SrSe₃ (Aea2, no. 41) | r2SCAN+rVV10 | net magnetic moment μ 0.00 Bohr magnetons per atom
ZnGa2GeN4 (I-42m) | HSE06 | net magnetic moment μ 0.00 Bohr magnetons per atom
magnesium zirconate (MgZrO₃) (R3c, no. 161) | r²SCAN | net magnetic moment μ 0.00 Bohr magnetons per atom
MoNiP (P6̄2m, no. 189) | r²SCAN | net magnetic moment μ 0.00 Bohr magnetons per atom